Computed values

ZrGaS3 [P3m1, #156] by r²SCAN+rVV10 -> formation energy from the elements -1.38 eV atom⁻¹
NbOCl2 [C2, #5], temperature: 300 by r²SCAN+D4 -> four-phonon contribution to the total scattering rate of heat-carrying phonons at room temperature (BTE, r2SCAN) 14 %, Λ at κ_cum/κL = 0.5 (r2SCAN phonon BTE, 300 K) 19.1 nm
AlBa4Si3 [C2/m, #12] by r2SCAN meta-GGA -> volume 33.3 A^3/atom
AuPd3Sc [Cmmm, #65] by DFT (PBEsol) -> formation energy from the elements -0.74 eV atom⁻¹
AlZn [R-3m, #166] by r2SCAN meta-GGA -> width of the photon-energy range with indefinite permittivity 0.00 eV, chroma 1, CIELAB lightness 95, CIELAB a* 0.00, CIE 1976 colour parameter b* 1, minimum ħω_p over polarizations 8.27 eV
Pd3Mg3GeSb2 [P3m1, #156] by r2SCAN meta-GGA -> mass per unit volume 6.53 g cm⁻³, energy above the convex hull of competing phases 39 meV atom⁻¹, atomization energy per atom 3.51 eV atom⁻¹, total density of states (TDOS) at EF 0.39 per eV per atom
ilmenite-type ZnSnO3 [R-3] by r2SCAN meta-GGA -> largest principal effective mass of holes 4.71 m_0, vertical energy spacing from the valence band edge to the next band below 0.36 eV, minimum interband spacing to the next-higher band over near-edge electron states 3.98 eV, minimum VB1–VB2 splitting over states near the VBM 0.00 eV
MoTl3H5TeO9 [P1, #1] by HSE06 hybrid DFT -> theoretical energy gap 3.99 eV